First-principles data

According to HSE06, Co_Ti in anatase titanium(IV) oxide (I41/amd) (charge +1, spin 1, about Cs symmetry, nucleus: Ti with 6 O at 1.94 to 2.00 Å, 3.01 Å from the atom with the most spin) (remark: not checked against measurements; a lower, rearranged state exists) has a ⁴⁷Ti quadrupolar coupling constant of 6.98 MHz and an asymmetry parameter of the electric-field-gradient (EFG) tensor of 0.20.
At the r2SCAN on HSE06 geometries level, Cr_Ti in tetragonal strontium titanium trioxide (I4/mcm) (charge 0, spin 1, about C1 symmetry, nucleus: Ti with 6 O at 1.87 to 2.06 Å, 3.86 Å from the atom with the most spin, mean of 2 alike) (remark: not checked against measurements; some of the distortion may be the host's own) shows a ⁴⁷Ti quadrupolar coupling constant of 4.02 MHz.